DFT results

- CrFe14Al (P4/mmm, tetragonal): DFT (r2SCAN) 3d-projected electron count per Cr site in the occupied bands 5.0, barycentre of the filled part of the Cr 3d band referenced to the Fermi energy -3.13 eV, 3d-projected electron count per Fe site in the occupied bands 6.8, barycentre of the filled part of the Fe 3d band referenced to the Fermi energy -2.52 eV, 3p-projected electron count per Al site in the occupied bands 2.9, barycentre of the filled part of the Al 3p band referenced to the Fermi energy -3.71 eV
- Ti8CuSb2 (C2/m, monoclinic): DFT (r2SCAN) 3d-projected electron count per Ti site in the occupied bands 3.0, barycentre of the filled part of the Ti 3d band referenced to the Fermi energy -1.34 eV, 3d-projected electron count per Cu site in the occupied bands 9.7, barycentre of the filled part of the Cu 3d band referenced to the Fermi energy -3.40 eV, 5s-projected electron count per Sb site in the occupied bands 1.5, barycentre of the filled part of the Sb 5s band referenced to the Fermi energy -10.67 eV
- kingite (Al3(PO4)2F3·7H2O): r²SCAN+rVV10 3p-projected electron count per Al site in the occupied bands 0.7, occupied Al 3p band center relative to the valence band maximum -5.14 eV, 1s-projected electron count per H site in the occupied bands 0.4, occupied H 1s band center relative to the valence band maximum -7.01 eV, 3p-projected electron count per P site in the occupied bands 1.1, occupied P 3p band center relative to the valence band maximum -4.98 eV
- Zn2In3Ga4 (C2/m, monoclinic): DFT (r2SCAN) 4s-projected electron count per Ga site in the occupied bands 1.2, barycentre of the filled part of the Ga 4s band referenced to the Fermi energy -5.96 eV, 4p-projected electron count per Ga site in the occupied bands 2.2, barycentre of the filled part of the Ga 4p band referenced to the Fermi energy -3.61 eV